DFT results

compound & space group & case & functional & remark & result \\
\hline
ordered AlTe0.25Se0.375S0.375 & Cm, monoclinic & - & PBEsol+D3(BJ) & - & hole mass (harmonic mean over directions) 0.659 m_e \\
ordered Sn0.1875Ge0.5625Si0.25 & P3m1, trigonal & - & PET-OMat-S (machine-learned potential) & - & volume 25.1 Å³/atom \\
Zr2InC MAX phase & - & - & MACE-MPA-0 (machine-learned potential) & - & formation energy -0.74 eV/atom \\
NiCo3Si8 & Cmmm, orthorhombic & - & DFT (LDA) & doubtful: it includes the strain energy of another functional's geometry & formation energy -0.60 eV/atom \\
Mg2GeSiO6 & R3 & -1% biaxial strain in the (0001) plane & HSE06@PBE & - & calculated smallest direct gap 6.819 eV \\
Sr2CdAlBi4 & I-4m2 & - & DFT (LDA) & - & volume 28.7 Å³/atom \\
monoclinic gallium(III) sulfide & Cc, monoclinic & [100]–[010] shear strain: +2.25% & MACE-MPA-0 (machine-learned potential) & - & energy relative to the unstrained cell 0.770 meV/atom; shear stress 0.476 GPa \\
SnSiC2 & P63mc & +1.5% uniaxial strain along [11-20], other dimensions held & DFT-PBEsol & - & electron effective mass 0.35 m_e \\
rhombohedral perovskite potassium niobate & - & biaxially strained by -0.8% in the (0001) plane & HSE06@PBE & - & calculated band gap 4.20 eV \\
Al2AsSb & P3m1 & - & PBE+D3 & - & volume 26.4 Å³/atom \\
TiCu & P63/mmc, hexagonal & - & MACE-MPA-0 (machine-learned potential) & - & lowest optical phonon at the zone centre (negative if imaginary) 95.27 cm⁻¹ \\
Cu4In3AlO8 & P2/m & at 2 GPa & DFT-r2SCAN & - & calculated band gap 0.93 eV \\
Hf2AlC MAX phase & P63/mmc, hexagonal & - & DFT (LDA) & - & calculated band gap 0.00 eV \\
PtCu3Sn4 & P2/m, monoclinic & biaxially strained by -1% in the (010) plane & DFT-PBE & doubtful & density of states within about 0.2 eV of the Fermi level 0.349 states/eV per atom; energy relative to the unstrained cell 1.201 meV/atom \\
Co2Ni2Al3 & R-3m & - & DFT-PBEsol & - & volume 12.1 Å³/atom \\
AgIn & P4/mmm, tetragonal & +1% biaxial strain parallel to (100), zero out-of-plane strain & DFT-PBE & without LO-TO splitting & highest zone-center phonon 117 cm-1 \\
HfTiN2O & Cm, monoclinic & [100]–[010] shear strain: +1.12% & DFT-PBE & doubtful & electron effective mass 1.42 m_e \\
ScAsSe2Te & - & ultrathin sheet & RPBE & doubtful & ionization potential 5.11 eV \\
scheelite-type yttrium orthovanadate & - & - & DFT-r2SCAN & doubtful & electron effective mass 3.24 m_e \\
NiAg & Cmmm & - & revPBE & doubtful & density of states within about 0.2 eV of the Fermi level 0.983 states/eV per atom; spin polarisation near the Fermi level -47.70 % \\
InAl2P3 & P3m1 & -1.2% biaxial strain in the (0001) plane & GW (G0W0@PBE) & - & calculated band gap 1.76 eV \\
tellurium & C2/m, monoclinic & - & DFT (LDA) & - & mean Fermi velocity 7.559 10⁵ m/s \\
Sc2InGaO6 & P-6m2 & - & PBE0 & - & calculated smallest direct gap 4.939 eV \\
YGaAlN3 & Imm2 & - & revTPSS & - & hole mass (harmonic mean over directions) 0.407 m_e \\